Calculations on BeGa2S4 (I-4) with r2SCAN+rVV10 yield a bulk modulus of 62 GPa. With r2SCAN meta-GGA, we obtain for scandium sulfide (Sc3S4) (I4/mmm, tetragonal) a spin polarization of the current (negative for minority spin) of 0.00 %, a minimum plasma frequency over all directions of 3.10 eV, a maximum plasma frequency over all directions of 3.85 eV, a ρ0λ of 23.3 10⁻¹⁶ Ω m², a ρ0λ along the optimal transport axis of 21.4 10⁻¹⁶ Ω m² and a ρ × λ (worst-case axis) of 28.5 10⁻¹⁶ Ω m². With r2SCAN with the gap of HSE06, with independent particles, we obtain for Sc3Hf4Ir4Pt3Sb7 (R3m) (gap: HSE06) a film thickness required to reach an optical density of 3 at 193 nm of 39 nm, a film refractive index at 193 nm of 2.29 and a film extinction coefficient at 193 nm of 2.63. With r2SCAN meta-GGA, we obtain for LuCuAsO (P4/nmm) an E_f of -1.84 eV/atom. Calculations on Rb2V2WTeO12 (C2, monoclinic) with r2SCAN+U yield a G of 46 GPa and an elastic modulus (E) of 118 GPa. Calculations on ordered Sr0.5Ca0.5SbS2F (P2_1, monoclinic) with at 0 K, r2SCAN+rVV10 yield a maximum rij^S of 30.03 pm/V, a maximum n³r (clamped) of 726.0 pm/V and a maximum clamped electro-optic figure of merit n³r/ε (ε along the field) of 41.16 pm/V. Calculations on InGeS (P-3m1, trigonal) with r2SCAN meta-GGA yield a r2SCAN-calculated ε_inf of 8.37. With DFT (PBEsol), we obtain for the intermetallic OsIr3Al4(110) surface (Im-3m, cubic) an E_surf of 2.56 J/m². Calculations on Y2Sb2B3N3Te6 (P3, trigonal) with rev-vdW-DF2 yield a density ρ of 5.22 g cm⁻³ and an energy relative to the most stable decomposition products of 32 meV/atom. With r2SCAN meta-GGA, we obtain for ScZr2B4N (R3m, rhombohedral) a bulk modulus of 230 GPa. With HSE06 hybrid DFT, we obtain for Cs2ZrO3 (Cmcm) a computed direct band gap of 5.42 eV. Calculations on Zn2NiSeO6 (C2/c, monoclinic) with r2SCAN+U yield a G of 60 GPa and an elastic modulus (E) of 160 GPa. With Boltzmann equation in r2SCAN+rVV10, we obtain for TlCu3In6GeTe13 (R3, rhombohedral) (temperature: 300) a direction-averaged lattice thermal conductivity κL at room temperature from dispersion-corrected r2SCAN of 0.25 W m⁻¹ K⁻¹, a lattice thermal conductivity along the least conductive direction at room temperature (BTE, r2SCAN) of 0.24 W m⁻¹ K⁻¹, a ratio of largest to smallest principal lattice thermal conductivity at room temperature from the phonon Boltzmann equation at the r²SCAN level of 1.10, a mean phonon Γ/ω at room temperature (r2SCAN BTE) of 5.20 % and a proportion of κL due to wave-like phonon tunnelling at room temperature (Boltzmann equation, r2SCAN) of 58.00 %. With HSE06 hybrid DFT, we obtain for copper indium hafnium sulfide (CuInHfS3) (Cmcm, orthorhombic) a computed bandgap of 1.46 eV. Calculations on neodymium nickel manganese oxide (Nd4NiMn3O12) (P-1, triclinic) with r2SCAN+U (remark: without scattering by spins) yield a BTE-calculated LTC along the a axis at room temperature using r2SCAN+U of 6.16 W m⁻¹ K⁻¹, a b-axis lattice thermal conductivity κl at room temperature from Boltzmann transport theory at the r²SCAN+U level of 4.93 W m⁻¹ K⁻¹, a c-axis lattice thermal conductivity at room temperature from the Boltzmann transport equation with r2SCAN+U of 5.92 W m⁻¹ K⁻¹, a maximum directional κL at room temperature from the r2SCAN+U phonon Boltzmann transport equation of 6.29 W m⁻¹ K⁻¹ and an orientation-averaged κph at room temperature with all elements monoisotopic (Boltzmann transport, r2SCAN with a Hubbard U correction) of 5.72 W m⁻¹ K⁻¹. With r2SCAN meta-GGA, we obtain for the (331) surface plane of calcium mercury germanide (Ca2HgGe) (Fm-3m, cubic) an E_surf of 0.73 J/m². Calculations on Al(NH3)Br3 (R3m, rhombohedral) with rev-vdW-DF2 yield a magnetic moment per atom of 0.00 μB per atom. Calculations on calcium hafnium nitride (Ca4HfN4) (P-1, triclinic) with r2SCAN meta-GGA yield a bulk modulus of 95 GPa. With HSE06 hybrid DFT, we obtain for Pb3La2Sn3S12 (Pmc21) a computed bandgap of 1.35 eV. Calculations on iron tungsten nitride (FeWN2) (P6_3/mmc, hexagonal) with r2SCAN meta-GGA yield a max. atomic moment of 3.41 μB, a magnetic polarization J of 1.19 T, a modulus of the electron spin polarization P(EF) of 100 % and a lowest energy among non-FM spin configurations, referenced to FM of 18 meV per magnetic atom. With r2SCAN meta-GGA, we obtain for ruthenium telluride (RuTe2) (Pa-3, cubic) an αV/3 at room temperature (r2SCAN, full QHA) of 8.1 ppm/°C and a percentage of the positive CTE contribution offset by negative-Grüneisen modes at room temperature (r2SCAN) of 0.00 %. Calculations on the (104) surface plane of yttrium cobalt silicide (YCo2Si2) (I4/mmm, tetragonal) (nonmagnetic calculation) with DFT (PBEsol) yield an E_surf of 2.10 J/m². Calculations on the Cu2MgGeTe4(101) surface (I-42m, tetragonal) with r2SCAN+rVV10 yield an E_surf of 0.54 J/m². Calculations on the ordered Sn0.25Ge0.25Si0.5(010) surface (Pna2_1, orthorhombic) with r2SCAN meta-GGA yield an E_surf of 1.03 J/m².